First-principles data

the Ge3≡Ge• center with its central Ge replaced by B near the interface between Al$_{2}$O$_{3}$ and Ge(001) (0.5 Å from the bottom Al$_{2}$O$_{3}$/Ge(001) interface (interface 2), on the Ge side) was studied in HSE06 (remark: one site in one model; not checked against measurements), where its passivation reaction energy (negative if exothermic) exchanging atoms with α-rhombohedral B and Ge (Fermi level at mid-gap of Ge) equals 1.19 eV. Within HSE06, Fe on C's site in C (space group Fd-3m) (charge +1, spin 1/2, about D2d symmetry, nucleus: C with 4 C at 1.54 Å, 3.56 Å from the atom with the most spin, mean of 4 alike) is found to have a principal ¹³C hyperfine coupling constant of smallest magnitude of -0.16 MHz, a middle principal component of the carbon-13 HFC tensor (ordered by magnitude) of -0.25 MHz, a ¹³C hyperfine principal value A$_{zz}$ (largest in magnitude) of 1.35 MHz and a core spin-polarisation contribution to the ¹³C Fermi contact term of -0.03 MHz. The reaction O-ZrI3* + NH3 → O-ZrI2(NH2)* + HI (co-reactant's ligand exchange; following O-H* + ZrI4 → O-ZrI3* + HI; the grafted Zr is bonded to one O and one OH of the surface) on α-cristobalite SiO2(101) with 4.9 single silanols per nm² (1.63 nm² cell) was studied in rev-vdW-DF2//r2SCAN+rVV10 (remark: not checked against measurements), where its binding energy of the reactant to the surface (negative if bound) equals -1.10 eV, its reaction energy with reactants and products at infinite separation equals 0.90 eV, its reaction energy ΔE at the best site sampled, with reactants and products at infinite separation equals 0.71 eV, its relative energy of the adsorbed product state before desorption (separated reactants = 0) equals 0.33 eV and its ΔE for desorption of the volatile product equals 0.57 eV. a free-standing (010) film of 10 cation layers cut from β (C2/m) Ga2O3 (indexed on a 12.2 × 3.0 × 5.8 Å cell, in-plane lattice relaxed, with areas as cut, bare) was studied in r2SCAN+rVV10 (remark: not checked against measurements), where its E$_{surf}$ (mean of both faces) equals 1.74 J/m2, its formation energy relative to bulk β (C2/m) equals 375.1 meV per cation and its magnitude of the vacuum-level offset between the two faces equals 0.00 eV. Within r2SCAN, the recoil ejection of Hf from the surface of non-crystalline HfO$_{2}$ carrying OH at 6.7 nm⁻² (Hf bonded to 7 O atoms of the slab and 4.27 Å lower than the highest atom, initial velocity along the outward normal, 1.19 nm² supercell, T = 0 K) (remark: not checked against measurements; a learned potential made the glass) is found to have a neutral Hf removal energy at frozen geometry of 24.61 eV. Cleavage along a (10$\bar{1}$0) plane doped with Ge at Al sites in AlN (space group P6$_{3}$mc) (wurtzite, 1.62 Ge atoms/nm² (1 per 4 primitive surface cells), charge-neutral supercell, cleaved across an interlayer spacing of 1.79 Å, both faces terminated by Al and N, Ge at the relaxed surface after cleavage) was studied in r2SCAN (remark: may depend on the slab's thickness; may be a surface state), where its ionization energy from the highest occupied level of the Ge-containing surface equals 5.14 eV. Within r2SCAN+rVV10, the reaction Si-O + H2 → Si-H + H-O of one molecule with one Si-O bond in MgSiO$_{3}$ (amorphous) (reaction at Si in 4-fold O coordination, cleaving a representative 1.63 Å bond to O that is linked to 1 Si and 2 Mg at 117° and 125° to the cleaved bond) (remark: a learned potential made the glass; other bonds change too; the highest of 3 saddles; rough, as the saddle's unstable mode wasn't resolved; a higher saddle may lie on the way) is found to have a zero-point energy (ZPE) contribution to the transition state energy, referenced to the isolated molecule and the empty glass of 0.18 eV. WC (space group P-6m2) (WC-type structure, in tension along [0001], other stresses relaxed) was studied in r2SCAN (remark: past the first instability in r2SCAN), where its interatomic distance of the most elongated W-C neighbor pair at 30% strain in tension equals 2.446 Å, its interatomic distance of the most elongated W-C neighbor pair at 32.5% strain in tension equals 2.469 Å and its interatomic distance of the most elongated W-C neighbor pair at 35% strain in tension equals 2.491 Å. N replacing O paired with N replacing O in MgO (space group Fm$\bar{3}$m) (charge +1, spin 1/2, about D2h symmetry, nucleus: Mg with 4 O at 1.95 to 2.20 Å and 2 N at 1.97 Å, 1.97 Å from the atom with the most spin, mean of 2 alike) was studied in PBEsol on HSE06 geometries (remark: this charge is never the stable one), where its C$_{Q}$(²⁵Mg) equals 15.5 MHz and its Voronoi spin population of the atom equals -0.001 electrons. Au on Al's site in Al4Sb3As (space group P-43m) (an ordered alloy) was studied in r2SCAN+rVV10 with HSE06 band edges, where its lowest value of q among the stable charge states equals -2 e. A freestanding nanowire (growth direction [111], diameter 0.96 nm) of OsAl (space group Pm$\bar{3}$m) (28 atoms per unit cell, composition Al$_{14}$Os$_{14}$, T = 300 K, transport along the wire axis) was studied in r2SCAN (remark: not checked against measurements; magnetic here, unlike the bulk, perhaps spuriously; functionals differ widely on its moments), where its ballistic conductance G$_{b}$ with E$_{F}$ shifted by -0.2 eV equals 5.90 G₀, its ballistic conductance G$_{b}$ with E$_{F}$ shifted by -0.1 eV equals 6.50 G₀, its ballistic conductance G$_{b}$ with E$_{F}$ shifted by +0.1 eV equals 6.52 G₀ and its ballistic conductance G$_{b}$ with E$_{F}$ shifted by +0.2 eV equals 5.39 G₀. Within HISS, Zn replacing Hf in HfSiO$_{4}$ (space group I4$_{1}$/amd) (μ$_{tot}$(q = -1) = 1 μB, μ$_{tot}$(q = -2) = 0 μB) (remark: one charge is never the lowest (negative U); such values missed their lab check) is found to have a full width at half maximum of the emission band at 0 K for electron capture at charge -1 of 0.62 eV.